{"compound": "reaction CHCHCHCHC* + O* → CHCCHCHC* + OH* on the Ni(111) surface", "method": "RPBE//rev-vdW-DF2", "remark": "not checked against measurements", "reaction energy (each species adsorbed separately) [eV]": -0.11}
{"compound": "the reaction AlH(CH3)2I* + TaI4* → Al(CH3)2I* + TaHI4* on Al-terminated Al3Ta(110)", "method": "optB88-vdW//rev-vdW-DF2", "remark": "this method puts whole depositions too far uphill", "reaction energy (each species adsorbed separately) [eV]": 0.00}
{"compound": "surface reaction CHCC_ads → CCC_ads + H_ads on single-crystal Ru(10-15)", "method": "rev-vdW-DF2", "remark": "not checked against measurements", "reaction energy (each species adsorbed separately) [eV]": 0.32}
{"compound": "a-Al2O3 (7.2 OH/nm²)", "system": "reaction [C2H5S]* + MoCl5 → Cl* + [C2H5S]MoCl4 at a full inhibitor layer of ethanethiol (bound by EtSH + OH* → C2H5S* + H2O; 4.5 per nm²), less one molecule per cell,, 1.11 nm² cell", "method": "r2SCAN+rVV10", "remark": "not checked against measurements; one patch of a glass that a learned potential made; the slab has a lower form", "reaction energy (from the separated reactants to the separated products) [eV]": -0.90}
{"compound": "reaction Ta(CH3C(CH2)(CH3)N)* → Ta* + CH3C(CH2)(CH3)N* on N-terminated ε-TaN(10-11)", "method": "RPBE//rev-vdW-DF2", "remark": "this method puts whole depositions too far uphill", "reaction energy (each species adsorbed separately) [eV]": 0.80}
{"compound": "reaction Ti(N(CH3)2)* + H* → Ti* + HN(CH3)2* on Al-terminated Al3Ti(110)", "method": "r2SCAN+rVV10//rev-vdW-DF2", "remark": "this method puts whole depositions too far uphill; the program warned about an electronic state", "reaction energy (each species adsorbed separately) [eV]": 0.58}
{"compound": "reaction CH2CHC(O)CHCHCCH* + O* → CHCHC(O)CHCHCCH* + OH* on the Mo(110) surface", "method": "r2SCAN+rVV10//rev-vdW-DF2", "remark": "not checked against measurements", "reaction energy (each species adsorbed separately) [eV]": 0.50}
{"compound": "clean Cu(111)", "system": "reaction Hthd → thd* + H* (by O-H scission; Hthd = 2,2,6,6-tetramethyl-3,5-heptanedione (enol)), 1.48 nm² cell", "method": "rev-vdW-DF2//r2SCAN+rVV10", "remark": "not checked against measurements", "reaction energy (from the separated reactants to the adsorbed products) [eV]": -0.55}
{"compound": "*SiCl3CH3 → *SiCl2CH3 + *Cl on t-MoSi2(112) (tetragonal phase, Si-terminated)", "method": "rev-vdW-DF2", "remark": "not checked against measurements", "reaction energy (each species adsorbed separately) [eV]": -1.26}
{"compound": "clean Co(0001)", "system": "reaction C4H9S* → C4H8 + SH* at a full inhibitor layer of butanethiol (bound by BuSH → C4H9S* + ½ H2; 6.1 per nm²), 1.47 nm² cell", "method": "optB88-vdW//r2SCAN+rVV10", "remark": "r2SCAN+rVV10 missed its lab check on layers' densities and losses", "reaction energy (to the adsorbed products) [eV]": 0.89, "reaction energy (to the separated products) [eV]": 1.51, "desorption energy of the gaseous product [eV]": 0.62}
{"compound": "bare TiN(100) surface", "system": "reaction SiMe3(NHSiMe3) → SiMe3* + NHSiMe3* (SiMe3(NHSiMe3) = hexamethyldisilazane), 1.16 nm² cell", "method": "r2SCAN+rVV10", "remark": "not checked against measurements", "reaction energy (from the separated reactants to the adsorbed products) [eV]": -0.81}
{"compound": "reaction Si2H6* → 2 SiH3* on Si-terminated C54-TiSi2(111) precovered with 10.3 Cl per nm²", "system": "1.36 nm² cell", "method": "RPBE//rev-vdW-DF2", "remark": "not checked against measurements; the surface itself rearranges; the layer rearranges into a lower form than its reference; an adsorbed state may be short-lived; it may split as it lands; the layer has a lower arrangement that the search missed; may include a further rebuilding of the surface", "reaction energy (each species adsorbed separately) [eV]": 1.86}